Simulation summary

compound	space group	case	method	lowest zone-center optical phonon frequency (negative if imaginary) [cm^-1]	average electronic part of the relative permittivity	static refractive index n(0) averaged over directions
ThCN	C2/m	+2% biaxial strain in the (100) plane	DFT (r2SCAN)	93.03	6.497	2.549